| Compound | System | Theory | Remark | Result |
|---|---|---|---|---|
| SiCl2I2(ads) on the mixed Si–Ti termination of C54-TiSi2(131) (unit cell edges a < b < c) | - | RPBE//rev-vdW-DF2 | the same calculation in rev-vdW-DF2 missed its lab check; an adsorbate has partly split; some starts fell apart, so it may be short-lived | ΔE_ads (negative for stable adsorption) -1.00 eV; reaction energy of formation from gaseous HCl, SiH4, HI and H2 -3.50 eV |
| an O vacancy in amorphous In-Ga-Zn oxide (In:Ga:Zn = 2:1:1) | 171-atom sample no. 4 | DFT-r2SCAN | a learned potential made the glass; not checked against measurements; corrected for the glass's own relaxation | percolation threshold energy for long-range hopping above the most stable site, charge state +2 1.10 eV |